Calculated properties

PBE+D3(BJ) gives Cd2MgZnSn4O12 (R3) a calculated bandgap of 1.24 eV.
PBE predicts that the (100) surface of MgCoO2 (Pmn21) (4.9 Å film) (remark: not the ground state) has an EA of 3.59 eV.
In experiments on bulk MgTiO3 (geikielite, R-3), the band gap is 3.7 eV. PBEsol gives a (0001)-oriented surface of geikielite (magnesium titanium trioxide) (R-3) (9.2 Å slab) a calculated bandgap of 3.63 eV.
PET-OMAD-S (machine-learned potential) predicts that a (11-20)-oriented surface of IrCu (P-6m2) (6.6 Å slab) has a surface energy σ of 2.51 J m⁻².
r2SCAN gives Sn5Si3Ge2 (R3m) (remark: doubtful: it includes the strain energy of another functional's geometry) a formation energy referenced to the R3m phases of SnGe and SnSi of 8.473 meV per atom.
PBE predicts that a (010)-oriented surface of TaW (Cmmm) (9.2 Å slab) has a density of states within about 0.2 eV of the Fermi energy of 0.822 states/eV per atom.
PBEsol gives InAlPSb (P3m1) a bulk modulus B_0 of 53 GPa.
When CdSe (P63mc) is measured, the electron affinity is 4.95 eV (approximate value). PBE predicts that a (10-10)-oriented surface of wurtzite cadmium(II) selenide (P63mc) (3.7 Å slab) has an EA of 3.81 eV.
Experiment gives In0.5Ga0.5As (alloy, F-43m) a band gap of 0.72 eV (polycrystal, 300 K, direct, n = 5e16 to 2.5e18 cm-3, photoconductivity). LDA gives a (11-20)-oriented surface of ordered In0.5Ga0.5As (P3m1) (4.2 Å slab) a calculated bandgap of 1.70 eV.
PBE predicts that Ga substituting for Pb in TaPbS2 (P63/mmc) (12.5% Ga) (remark: doubtful) has a density of states within about 0.4 eV of the Fermi energy of 0.348 states/eV per atom.
PET-OMAD-S (machine-learned potential) predicts that a (010)-oriented surface of SnGeSi4 (Imm2) (d_slab = 4.0 Å, hydrogen termination) has a surface energy γ relative to the bulk crystal and gas-phase H2 of 0.198 J m⁻².
PET-OMat-S (machine-learned potential) gives ordered Ta0.25Nb0.75P (Pmm2) a volume per atom of 16.1 Å3/atom.
PBE gives Al_{Si} in Cr3Si-type trimolybdenum silicide (1/8 substitution) a unit-cell parameter a of 4.916 Å, an average distance from the dopant site to its 12 nearest neighbors of 2.766 Å and a change in average atomic volume of 0.462 %.
LDA gives ThPb (R-3m) a density of states within about 0.2 eV of the Fermi energy of 0.862 states/eV per atom and an avg. Fermi velocity v_F of 4.771 10⁵ m/s.
r2SCAN gives TiCrC2 (R-3m) a density of states within about 0.4 eV of the Fermi energy of 0.562 states/eV per atom.
LDA predicts that Nb_{Si} in ZnAl2SiO6 (P-3m1) (1/4 substitution) (remark: doubtful: the moment doesn't fit the electron count, so bands are partly filled on this k-mesh) has a net spin magnetic moment per cell of 1.193 μ_B and a largest atomic spin magnetic moment of 0.910 μ_B.